Ta at the Σ5 (310)[001] symmetric tilt grain boundary of Rh (fcc), 1.09 at/nm² of solute
functional: r2SCAN meta-GGA
remark: this method missed its lab check
solute segregation energy from its most stable site in bulk Rh to the most favourable segregation site (negative for exothermic segregation): -0.23 eV